First-principles data

DFT-PBEsol predicts that InZn₃Ca (#107) (remark: without LO-TO splitting) has a highest optical phonon frequency at Γ of 189 cm-1. r²SCAN+D3(BJ)-ATM predicts that CaAlSiO4F (C2/c) has a mean clamped-ion dielectric constant of 2.783 and a long-wavelength refractive index n∞ averaged over polarisation directions of 1.668. HISS gives Cd₂YSbO₆ (#146) a calculated smallest valence-to-conduction band gap at the same k-point of 4.622 eV, a hole conductivity effective mass (directional harmonic mean) of 2.743 mₑ, a Voigt–Reuss–Hill shear modulus of 77.42 GPa, a Hill-averaged Young's modulus of 202.2 GPa, a C11 of 310.1 GPa and a C12 of 148.6 GPa. optB88-vdW gives HfSeH2 (R-3m) (-3% biaxial strain in the (0001) plane, other dimensions held) a calculated band-gap energy of 0.37 eV.